DFT results

RhIn₂ in Fddd by N12 -> density of states within about 0.4 eV of the Fermi level 0.509 states/eV per atom
Cs₄K₂SbP in P6̄m2, ε_[0001] = +1%, uniaxial by r²SCAN (remark: doubtful) -> hole mass (harmonic mean over directions) 1.583 m_e
LuSiO in R3̄m by r2SCANh -> computed band gap 1.3 eV
VCrFe₄Pt₁₈ in I4/mmm, (001) biaxial strain, ε = -2.4% by GGA-PBEsol (remark: not the ground state) -> lattice constant a 5.329 Å, lattice constant c 23.80 Å, density 18.86 g/cm³, mean distance to the nearest neighbour 2.664 Å, shortest distance from Pt to its first shell of neighbours 2.661 Å, longest distance from Pt to its first shell of neighbours 2.757 Å
CoCuAuNi₂ in P4mm, +1.6% (001) biaxial strain, out-of-plane dimension fixed by GGA-PBEsol -> density of states within about 0.2 eV of the Fermi level 1.024 states/eV per atom, spin polarisation near the Fermi level -57.57 %, largest spin moment on one atom 1.829 μB, energy relative to the unstrained cell 7.983 meV/atom, mean in-plane stress, positive in tension 6.272 GPa
Ti3MnPd4 in P4/mmm by SG4 -> computed band gap 0.0 eV
AlW₅ in C2/m by PET-OMAD-S (machine-learned potential) -> formation energy 0.0 eV/atom
Fe6Co2MnNi in I4mm, I4mm order with 71% unlike pairs by MEAM (force field) -> bulk modulus 183 GPa
CdI₂, 2D slab by r2SCAN+D3(BJ) -> ionization potential 6.6 eV
PbSiGe₂ in Amm2 by r²SCAN -> lattice constant a 4.144 Å, lattice constant b 8.411 Å, lattice constant c 11.98 Å, density 6.053 g/cm³, mean distance to the nearest neighbour 2.491 Å, shortest distance from Si to its first shell of neighbours 2.402 Å
Fe₄CoNi₁₅ in P4/mmm, under 12 GPa by r2SCAN+rVV10 -> magnetic moment 1.2 μB/atom
Sc2S2Se in R-3m by HSE03 -> computed band gap 2.5 eV
K2NiCoH6 in P-3m1 by r²SCAN -> volume 12 Å³/atom
BaCaBi in P4/nmm, in the BaCaSb lattice by GGA-PBEsol -> mean distance to the nearest neighbour 3.334 Å, mean distance from the Bi site to its 9 nearest neighbours 3.453 Å
Cd₂SnZnO₄ in Imm2 by r2SCAN+D3(BJ) (remark: doubtful: it includes the strain energy of another functional's geometry) -> formation energy -1.1 eV/atom
Mg2SnSiN4 in I-42m, at 1.5 GPa by MACE-MPA-0+D3(BJ) (machine-learned potential) -> volume 12 Å³/atom
NbRu₄Al in F4̄3m by PET-OMat-S (machine-learned potential) -> formation energy 0.0 eV/atom
Mg₄Nb₂Se₉ in P6₃/m by r²SCAN -> computed smallest direct gap 1.382 eV
delafossite CuInO₂, applied [11̄00]–[112̄0] shear of +3% by r²SCAN (remark: doubtful) -> hole mass (harmonic mean over directions) 2.570 m_e
ordered HfS₀.₄Se₁.₆ in C2/m by AK13 -> computed smallest direct gap 1.280 eV
SnTiF₆ in Fm3̄m by MGGAC (remark: doubtful) -> electron effective mass 5.56 m_e
NiGaPb₂O₆ in R3 by GGA-PBEsol -> magnetic moment 0.2 μB/atom
FeMn₂Pt₃ in P3m1 by HSE (remark: not the ground state) -> density of states within about 0.2 eV of the Fermi level 0.430 states/eV per atom, spin polarisation near the Fermi level -38.02 %, largest spin moment on one atom 4.309 μB
VPt₃Se₆Te₂ in P3m1, ε_[112̄0] = +2%, uniaxial by rev-vdW-DF2 (remark: doubtful: the cells may differ in a second way, such as a distortion that only some of them made, so their differences needn't come from the stated change) -> density of states within about 0.4 eV of the Fermi level 0.477 states/eV per atom
LaTaSbO6 in P312 by SevenNet-l3i5 (machine-learned potential) -> formation energy -2.5 eV/atom
Y4Al5Zn in Amm2, +1% uniaxial strain along [100] by MACE-MPA-0 (machine-learned potential) -> energy relative to the unstrained cell 0.803 meV/atom, uniaxial stress, positive in tension 1.170 GPa
Cu5Zn4In in P4/mmm, +1.6% uniaxial strain along [110] by HSE -> volume 14 Å³/atom
W2RuPd2Si4 in P3m1 by LDA -> formation energy 0.0 eV/atom
hexagonal close-packed Al by LAK -> computed band gap 0.0 eV [expt.: Al (phase not stated): band gap 0 eV (a metal, no gap)]
YCrRh₆ in P4/mmm, in the YCrPt₆ lattice by r²SCAN -> computed band gap 0.0 eV
Ti₂SiMoC₄ in P3m1 by r²SCAN -> lattice constant a 3.232 Å, lattice constant c 10.88 Å, density 4.519 g/cm³, mean distance to the nearest neighbour 1.972 Å
Sb₂Te₃ in R3̄m by r2SCAN+D3(BJ) -> density 6.614 g/cm³, mean distance to the nearest neighbour 3.037 Å, lattice constant a 4.300 Å, lattice constant c 58.93 Å, mean distance from the Sb site to its 6 nearest neighbours 3.076 Å [expt.: Sb2Te3 (rhombohedral, R-3m): density 6.5 g/cm³]